HSE run on Cs3KZn2Sn2 (space group Pm) finished: calculated least direct gap = 0.88 eV, calculated band gap with spin-orbit coupling = 0.89 eV, calculated least direct gap with spin-orbit coupling = 0.89 eV
HSE run on K₃YPu₂S₆ (space group C2/m) finished: calculated least direct gap = 2.69 eV
r2SCAN+rVV10 run on C8H8N8S2Zn (space group P-1) finished: calculated least direct gap = 3.87 eV
HSE run on NaAg₂TcF₈ (space group P2/m) finished: calculated least direct gap = 0.89 eV
r²SCAN run on LiCe₂CuO₂Te₂ (space group P-4m2) finished: calculated least direct gap = 0.74 eV, calculated band gap with spin-orbit coupling = 0.70 eV
HSE run on RhTaO4 (space group Cmmm) finished: calculated least direct gap = 1.21 eV, calculated band gap with spin-orbit coupling = 1.27 eV, calculated least direct gap with spin-orbit coupling = 1.27 eV
HSE run on BiCrGeO₅ (space group P-1) finished: calculated least direct gap = 3.41 eV, calculated band gap with spin-orbit coupling = 3.01 eV
HSE run on GdCrI₆ (space group C2) finished: calculated least direct gap = 2.05 eV, calculated band gap with spin-orbit coupling = 1.61 eV
r2SCAN+U run on Ra2CrNpO6 (space group Fm-3m) finished: calculated least direct gap = 1.34 eV, calculated band gap with spin-orbit coupling = 1.13 eV
r²SCAN run on Y2HfSe5 (space group Pnma) finished: calculated least direct gap = 1.25 eV, calculated band gap with spin-orbit coupling = 1.14 eV
HSE run on KBa2AsO (space group P4/mmm) finished: calculated least direct gap = 1.00 eV, calculated band gap with spin-orbit coupling = 0.92 eV
HSE run on FrUSe₂ (space group P6₃/mmc) finished: calculated least direct gap = 0.60 eV
HSE run on Cs₂UBr₆ (space group Fm-3m) finished: calculated least direct gap = 3.10 eV
HSE run on C16H17NO2 (space group P-1) finished: calculated least direct gap = 3.89 eV, calculated band gap with spin-orbit coupling = 3.83 eV
HSE run on Rb₃Bi₃NpS₈ (space group R-3m) finished: calculated least direct gap = 2.37 eV
HSE run on Na₇Ga₂P₅ (space group P2₁/m) finished: calculated least direct gap = 1.63 eV, calculated band gap with spin-orbit coupling = 1.48 eV